Simulation summary

## In3PSb2 [P3m1, trigonal]
SevenNet-l3i5 (machine-learned potential) results
elastic stiffness c44: 14.27 GPa
Poisson's ratio (Voigt–Reuss–Hill average): 0.329
calculated Vickers hardness (empirical relation): 2.438 GPa

## ordered Hf0.5Zr0.5N [P4/mmm, tetragonal]
MACE-MPA-0 (machine-learned potential) results
elastic stiffness c44: 99.59 GPa
Poisson's ratio (Voigt–Reuss–Hill average): 0.298
polycrystalline longitudinal elastic wave velocity v_l: 6.463 km s⁻¹
transverse sound velocity v_t of the polycrystalline aggregate: 3.466 km s⁻¹
Debye temperature from elastic wave velocities: 504.2 K

## ScInGaAlO6 [R3, rhombohedral]
SevenNet-l3i5 (machine-learned potential) results
elastic stiffness c44: 76.70 GPa
highest zone-center phonon frequency of the computed cell: 653.9 cm⁻¹
alloy formation enthalpy from the R3 parent compounds ScIn2AlO6 and ScGa2AlO6: 22.41 meV/atom
Poisson's ratio (Voigt–Reuss–Hill average): 0.305
polycrystalline longitudinal elastic wave velocity v_l: 7.404 km s⁻¹
transverse sound velocity v_t of the polycrystalline aggregate: 3.919 km s⁻¹

## In2Al4As3P3 [P3m1]
PET-OMat-S (machine-learned potential) results
elastic stiffness c44: 30.02 GPa
highest zone-center phonon frequency of the computed cell: 419.4 cm⁻¹
alloy formation enthalpy from the P3m1 parent compounds InAl2As3 and InAl2P3: 16.63 meV/atom
Poisson's ratio (Voigt–Reuss–Hill average): 0.277
calculated Vickers hardness (empirical relation): 5.189 GPa
polycrystalline longitudinal elastic wave velocity v_l: 5.423 km s⁻¹

## ordered Sc0.2In0.4Al0.4N [R3m, rhombohedral]
SevenNet-0+D3(BJ) (machine-learned potential) results
elastic stiffness c44: 43.61 GPa
Poisson's ratio (Voigt–Reuss–Hill average): 0.336

## Y2Sc2InN5 [I4mm, tetragonal]
MACE-MPA-0+D3(BJ) (machine-learned potential) results
elastic stiffness c44: 129.9 GPa

## Si3Ge2Sn [P3m1, trigonal]
SevenNet-l3i5 (machine-learned potential) results
elastic stiffness c44: 30.82 GPa
Poisson's ratio (Voigt–Reuss–Hill average): 0.288
calculated Vickers hardness (empirical relation): 4.973 GPa
polycrystalline longitudinal elastic wave velocity v_l: 5.213 km s⁻¹
transverse sound velocity v_t of the polycrystalline aggregate: 2.846 km s⁻¹
Debye temperature from elastic wave velocities: 329.0 K

## vacancy-ordered double perovskite cesium hexaiodostannate(IV)
PBEsol+D3(BJ) results
remark: doubtful
elastic stiffness c44: 16.02 GPa

## CdFeO2 [R-3m, rhombohedral]
MACE-MPA-0 (machine-learned potential) results
remark: doubtful: it relaxed to a cell whose proportions differ from the given one's by over 8%
elastic stiffness c44: 26.73 GPa
Poisson's ratio (Voigt–Reuss–Hill average): 0.413

## TiSiC2 [P6_3mc, hexagonal]
MACE-MPA-0 (machine-learned potential) results
elastic stiffness c44: 63.15 GPa

## Al5AsSb4 [R3m]
PET-OMat-S (machine-learned potential) results
elastic stiffness c44: 25.92 GPa

## ordered GaTe0.5Se0.5 [P-6m2, hexagonal]
PBE+D3(BJ) results
elastic stiffness c44: 9.35 GPa

## Co6NiPtSi8 [R3, rhombohedral]
GFN1-xTB (tight binding) results
elastic stiffness c44: 63.11 GPa
highest zone-center phonon frequency of the computed cell: 394.3 cm⁻¹
alloy formation enthalpy from the R3 parent compounds Co3PtSi4 and Co3NiSi4: -1.871 meV/atom

## RuPd2NiGe2 [P-4m2]
MACE-MPA-0 (machine-learned potential) results
elastic stiffness c44: 32.70 GPa

## ordered InP0.5As0.5 [P-4m2, tetragonal]
PBE results
elastic stiffness c44: 36.22 GPa
Poisson's ratio (Voigt–Reuss–Hill average): 0.279
polycrystalline longitudinal elastic wave velocity v_l: 4.255 km s⁻¹
transverse sound velocity v_t of the polycrystalline aggregate: 2.354 km s⁻¹
Debye temperature from elastic wave velocities: 257.2 K

## In2SeS [R3m]
SevenNet-l3i5+D3(BJ) (machine-learned potential) results
elastic stiffness c44: 6.57 GPa

## YScInN3 [I4mm, tetragonal]
PET-MAD-S 1.6+D3(BJ) (machine-learned potential) results
elastic stiffness c44: 123.4 GPa

## SnSi2CGe2 [I-4m2, tetragonal]
PET-OMAD-S (machine-learned potential) results
elastic stiffness c44: 42.63 GPa
Poisson's ratio (Voigt–Reuss–Hill average): 0.345
calculated Vickers hardness (empirical relation): 4.706 GPa
polycrystalline longitudinal elastic wave velocity v_l: 5.190 km s⁻¹
transverse sound velocity v_t of the polycrystalline aggregate: 2.525 km s⁻¹
Debye temperature from elastic wave velocities: 317.6 K

## InGaSe3 [R3m, rhombohedral]
PET-OMat-S+D3(BJ) (machine-learned potential) results
elastic stiffness c44: 9.78 GPa
Poisson's ratio (Voigt–Reuss–Hill average): 0.297

## ordered Mg0.8Cd0.2Se [R3m, rhombohedral]
PET-MAD-S 1.6 (machine-learned potential) results
elastic stiffness c44: 15.39 GPa
Poisson's ratio (Voigt–Reuss–Hill average): 0.338
polycrystalline longitudinal elastic wave velocity v_l: 4.354 km s⁻¹
transverse sound velocity v_t of the polycrystalline aggregate: 2.153 km s⁻¹
Debye temperature from elastic wave velocities: 240.2 K

## Cs2PbSnBrCl5 [P4/mmm, tetragonal]
PET-OMAD-S (machine-learned potential) results
elastic stiffness c44: 4.72 GPa
highest zone-center phonon frequency of the computed cell: 251.1 cm⁻¹

## Sn2S3Te [R-3m]
PBEsol results
elastic stiffness c44: 21.17 GPa
Poisson's ratio (Voigt–Reuss–Hill average): 0.277
polycrystalline longitudinal elastic wave velocity v_l: 3.567 km s⁻¹
transverse sound velocity v_t of the polycrystalline aggregate: 1.982 km s⁻¹
Debye temperature from elastic wave velocities: 223.3 K

## Cs2TiCl3Br3 [R3m, rhombohedral]
PET-OMat-S (machine-learned potential) results
elastic stiffness c44: 3.82 GPa

## Ti5C2N3 [I4/mmm, tetragonal]
PET-OMat-S (machine-learned potential) results
elastic stiffness c44: 173.2 GPa